Computed values

an unsupported (101) nanosheet comprising 6 cationic layers of orthorhombic Pca21-HfO2 (polarized along c, with OH⁻ and H⁺ bound to the positive and negative surfaces respectively, each at a coverage of 1 per 36 Å²) was studied in one-shot HSE06 on r2SCAN+rVV10 orbitals and geometries (remark: not checked against measurements; sensitive to the arrangement of H), where its ΔIP vs. bare film (bulk VBM reference, mean of both surfaces) equals -0.42 eV.
An O atom (bonded to 1 In and 3 Ga; 2.63 Å from the defect) at an O vacancy holding two H (charge +2; as one H on metal and a hydroxyl; the missing O was bonded to 2 In, 1 Ga and 1 Zn; nearest metals In at 2.0 Å, Zn at 2.1 Å, Ga at 2.3 Å, In at 2.8 Å and Zn at 3.2 Å) in InGaZnO4 (amorphous) was studied in HSE06 on r2SCAN geometries (remark: such values missed their lab check; a learned potential made the glass), where its ¹⁷O quadrupole coupling constant (C_Q) equals -2.96 MHz.
Within r2SCAN + harmonic transition-state theory, a threefold-coordinated Si atom bonded to one Ge, one O and one Si near the interface of SiO2 with Si0.5Ge0.5(001) pseudomorphically strained to Si (0.7 Å into the Si0.5Ge0.5 from interface 2, total charge +1, reaction: Si-H → bare Si + H in a nearby bond) (remark: one path at one site in one model; the products have a lower arrangement; only H's modes are counted; no tunnelling; the same calculation in HSE06 missed its lab check) is found to have a KIE (k_H/k_D) of the reverse reaction at 125 °C of 1.6 and a KIE (k_H/k_D) of the reverse reaction at 400 °C of 1.5.
Within HSE06 on r2SCAN geometries, As substituting for N at an a-type threading edge dislocation (TED) in GaN (gallium nitride) (space group P63mc) (Burgers vector 1/3⟨11-20⟩, line along [0001], glide plane (1-100), core structure: 5/7 ring, one defect per 10.4 Å of line) (remark: the same calculation in r2SCAN missed its lab check in Si) is found to have a binding energy to the dislocation, positive if they attract, Fermi level 51% of the way up the gap, charge +2 at the core and 0 in the bulk of 3.16 eV, a binding energy to the dislocation in charge state +1 (positive = attractive) of 4.27 eV and a binding energy to the dislocation in charge state 0 (positive = attractive) of 2.63 eV.
gaseous pyrazine was studied in ωB97M-V//ωB97X-D3(BJ), where its N 2p AO contribution to the ionized MO (vertical ionization) equals 61 %, its C 2p AO contribution to the ionized MO (vertical ionization) equals 18 %, its N 2s AO contribution to the ionized MO (vertical ionization) equals 9 %, its H 1s AO contribution to the ionized MO (vertical ionization) equals 8 % and its RMS radius of the orbital vacated by vertical ionization equals 1.9 Å.
polar orthorhombic (Pca21) HfO2 with Ti on 3.12% of the cation sites (stress-free, one quasi-random Hf31TiO64 cell) was studied in r2SCAN+rVV10 (remark: not checked against measurements), where its polycrystalline bulk modulus in the Hill approximation equals 223 GPa and its G_VRH equals 120 GPa.
An O atom (bonded to 3 In and 1 Zn; 3.60 Å from the defect) at an O vacancy (charge 0; the missing O was bonded to 2 In and 1 Ga; nearest metals In at 1.7 Å, In at 1.9 Å, Ga at 2.3 Å, In at 3.3 Å and In at 3.7 Å) in In-Ga-Zn oxide (amorphous, 3:1:2 metal atomic ratio) was studied in LAK on r2SCAN geometries (remark: such values missed their lab check; a learned potential made the glass; it may ionize in a larger cell), where its ¹⁷O quadrupole coupling constant (C_Q) equals 3.41 MHz.
Within CCSD(T)//PBE0-D3(BJ), the gas-phase reaction Zn(SMe)2 → Zn(SMe) + SMe (remark: not checked against measurements) is found to have a bond dissociation enthalpy at 298 K of 327.6 kJ mol⁻¹.
N(CH3)3 loss from AlH3(N(CH3)3)* to give AlH3* + N(CH3)3* on Al3Ta(110) (Al-terminated) was studied in harmonic transition-state theory on RPBE//rev-vdW-DF2, where its log₁₀ of the forward rate constant k_f (s⁻¹) at 200 °C equals 8.5, its log₁₀ of the forward rate constant k_f (s⁻¹) at 300 °C equals 9.3, its log₁₀ of the forward rate constant k_f (s⁻¹) at 400 °C equals 9.9, its base-10 logarithm of the per-site reverse rate constant in s⁻¹ at 300 °C and unit coverages equals 7.2 and its log10 of the fraction of gas-phase collisions with the surface that lead to reaction at 300 °C equals -2.2.
Within PBEsol on rescaled r2SCAN geometries, a free-standing 0.46 nm thick (112) film of Al3Ti (space group I4/mmm) (D022 structure, 2 atomic layers) (remark: this method missed its lab check on elements' work functions) is found to have a workfunction ϕ of 4.24 eV.
Within ωB97M-V with measured sublimation enthalpies and rev-vdW-DF2's formation energy of the solid, the reaction Co(EtCp)2(g) + Al(CH3)3(g) → CoAl(s) + 31/14 cyclo[C(CHCH3)CHCHCHCH](g) + 23/14 H2(g) + 3/2 CH4(g) (remark: this method missed its lab check) is found to have a heat of reaction at 298 K (ΔH) of 0.40 eV.
Within scalar-relativistic ωB97M-V, the isolated neutral Tc–Ba diatomic system (lowest-energy electronic solution found, vs. two non-interacting atoms) (remark: not checked against measurements) is found to have a two-body interaction energy at 0.35 Å separation of 8926.8 eV, a two-body interaction energy at 0.4 Å separation of 6161.0 eV, a two-body interaction energy at 0.45 Å separation of 4445.2 eV, a two-body interaction energy at 0.5 Å separation of 3295.3 eV, a two-body interaction energy at 0.6 Å separation of 1872.3 eV and a two-body interaction energy at 0.7 Å separation of 1083.2 eV.
Within CCSD(T)//ωB97X-D3(BJ), MoFCl3⁻ formation by electron attachment to gas-phase MoFCl4 with loss of a neutral chlorine atom (remark: not checked against measurements; a large triples correction) is found to have a thermochemical onset at 0 K of -0.62 eV.
Within r2SCAN+rVV10, dimethylaluminum chloride on clean GaSb(110) (0.63 intact molecules per nm²) (remark: this method missed its lab check; counts from the monomer, though the vapour can be largely dimers) is found to have an adsorption energy (negative if bound) of -1.38 eV.
The reaction Cl(surface) + HF(g) → F(surface) + HCl(g) on (2×1)-reconstructed Si(100) with one Cl on every dimer atom after Cl→F exchange of 6.8 per nm² (A = 1.18 nm² per surface cell) was studied in r2SCAN+rVV10 (remark: this method missed its lab check on metals), where its mean ΔE_rxn from zero up to this coverage equals -0.17 eV and its ΔE_r averaged over the coverage interval starting at 5.1 nm⁻² and ending at this coverage equals -0.17 eV.
Within r2SCAN on r2SCAN+rVV10 geometries, reacted acetic acid (split into C2H3O (on Al and Ni) and OH (on Al and Ni)) on clean (110)-oriented NiAl surface (surface coverage 1.08 nm⁻²) (remark: other products may be lower) is found to have a work function with the adsorbate present of 4.16 eV.